First-principles data

amorphous InGaZnO4 of low density (5.24 g/cm³), O atom (bonded to 2 Ga and 1 Zn; 2.99 Å from the defect) at an O vacancy holding two H (charge +2; as one H on metal and a hydroxyl; the missing O was bonded to 2 In and 2 Zn; nearest metals In at 2.0 Å, In at 2.2 Å, Zn at 2.2 Å, Zn at 2.3 Å and Ga at 3.4 Å); r²SCAN (remark: such values missed their lab check; a learned potential made the glass); ¹⁷O quadrupolar coupling constant C_Q 4.05 MHz; quadrupolar asymmetry parameter ηQ 0.78